DFT results

[DFT (PBEsol)] TaWMo [Fmm2, No. 42]: N(E) within ~0.2 eV of E_F = 0.476 states/eV per atom, Fermi-surface average of v_F = 7.773 10⁵ m/s
[PBEsol+D3(BJ)] AgAl [P2/m, No. 10], (100) slab, 8.6 Å film: N(E) within ~0.2 eV of E_F = 0.404 states/eV per atom